Simulation summary

| formula | symmetry | method | remark | calculated band gap [eV] |
|---|---|---|---|---|
| Dy3S3I2Br | C2/m, monoclinic | DFT-PBE | 4f levels left out | 2.77 |